First-principles data

DFT-PBE run on Sc4In3N7 (C2/m) finished: cell volume per atom = 12.2 Å³/atom
PBE+D3(BJ) run on AuBiH4 (Cmmm), external pressure of 6 GPa finished: cell volume per atom = 11.3 Å³/atom
MACE-MPA-0 (machine-learned potential) run on Hf2Ge (I4/mcm), biaxially strained by +2% in the (001) plane finished: cell volume per atom = 19.9 Å³/atom
SevenNet-l3i5 (machine-learned potential) run on Fe3Co (Cmmm), uniaxial strain ε = +0.75% along [001] finished: cell volume per atom = 11.2 Å³/atom
DFT-PBE run on Sn2PbSeTe2 (P3m1) finished: cell volume per atom = 31.8 Å³/atom
PET-OMat-S (machine-learned potential) run on CuNi2AuSn2 (P-3m1) finished: cell volume per atom = 15.7 Å³/atom
PET-OMat-S (machine-learned potential) run on HfZr2WF12 (R-3m) (remark: doubtful: it relaxed to a cell whose proportions differ from the given one's by over 8%) finished: cell volume per atom = 18.8 Å³/atom
DFT-PBE run on ordered Si0.5Ge0.5C7 (Imm2), biaxially strained by +1.5% in the (100) plane finished: cell volume per atom = 7.3 Å³/atom
DFT (LDA) run on MnHgTe2 (R3m) (remark: not the ground state) finished: cell volume per atom = 31.5 Å³/atom
GFN1-xTB (tight binding) run on NbRu3O8 (Cmmm) finished: cell volume per atom = 10.7 Å³/atom
DFT-r2SCAN run on Ru4RhCoAl6 (P4mm), +2.25% biaxial strain in the (001) plane finished: cell volume per atom = 13.4 Å³/atom
DFT (LDA) run on YInP2 (P4/mmm) finished: cell volume per atom = 21.2 Å³/atom